Simulation summary

1. Te on Se's site beside a vacancy of Se across the layer in free-standing monolayer 2H-WSe2: r2SCAN+rVV10 (remark: not checked against measurements) complex binding energy (positive = bound) for neutral pair from neutral constituents -0.08 eV